Calculated properties

Calculations on ScCu4Ga [F-43m] with TM yield a formation energy of -0.28 eV/atom.
Calculations on TlAlPAs [P3m1] with r²SCAN yield a formation energy of -0.23 eV/atom.
Calculations on PdNb2S6 [C2/m] with rVV10 yield a formation energy of -0.94 eV/atom.
With MACE-MPA-0 (machine-learned potential), we obtain for CsPd2H [Fd-3m] a formation energy of -0.17 eV/atom.
Calculations on SrCdSn2P4 [I-4] with r²SCAN yield a formation energy of -0.32 eV/atom.
Calculations on KBeAs [P-6m2] with r²SCAN yield a formation energy of -0.54 eV/atom.
With r²SCAN+D3(BJ), we obtain for SnPt3S4Se2Te2 [P1] a formation energy of -0.45 eV/atom.
With HSE, we obtain for Mg3Cu2In [P4/mmm] (remark: doubtful: it includes the strain energy of another functional's geometry) a formation energy of -0.10 eV/atom.
Calculations on CaCdGe [P4/nmm] with GGA-PBEsol yield a formation energy of -0.49 eV/atom.
Calculations on CsLuGaF7 [Amm2] with TPSS (remark: doubtful: it includes the strain energy of another functional's geometry) yield a formation energy of -3.18 eV/atom.
Calculations on WNbMoAl [P4mm] with HSE yield a formation energy of -0.02 eV/atom.
Calculations on SnSiGe2 [Pm] with r²SCAN+rVV10 (remark: doubtful: it includes the strain energy of another functional's geometry) yield a formation energy of 0.08 eV/atom.
Calculations on Gd6TeO12 [R-3] with SevenNet-l3i5 (machine-learned potential) yield a formation energy of -3.06 eV/atom.
Measurements on TiSi (Pnma) find a formation enthalpy of -159 kJ/mol, or -0.824 eV/atom. Calculations on TiSi [Cmcm] with HSE (remark: doubtful: it includes the strain energy of another functional's geometry) yield a formation energy of -0.82 eV/atom.
Calculations on Ti2Nb2CN3 [P4mm] with r²SCAN yield a formation energy of -1.40 eV/atom.
Calculations on InGa6Sb7 [I-4m2] with BEEF-vdW yield a formation energy of -0.15 eV/atom.
Calculations on MgZr6Al [P4/mmm] with DFT-LDA yield a formation energy of -0.17 eV/atom.
Calculations on ordered W0.5Mo1.5Nb [Amm2] with HSE yield a formation energy of -0.09 eV/atom.
Measurements on CrB2 (P6/mmm) find a formation enthalpy of -30 kcal/mol (hexagonal). Calculations on AlB2-type CrB2 [P6/mmm] with HSE yield a formation energy of -0.27 eV/atom.
With r²SCAN-L, we obtain for Mg2CuInS4 [I-42m] a formation energy of -1.10 eV/atom.
With rSCAN, we obtain for TiMoWAl [P4mm] a formation energy of -0.22 eV/atom.
Calculations on Bi2STeI2 [P3m1] with DFT-LDA yield a formation energy of -0.54 eV/atom.
Calculations on HfGaZn [Imma] with HSE yield a formation energy of -0.38 eV/atom.
Calculations on Au3PSe4 [I-42m] with SCAN (remark: doubtful: it includes the strain energy of another functional's geometry) yield a formation energy of 0.08 eV/atom.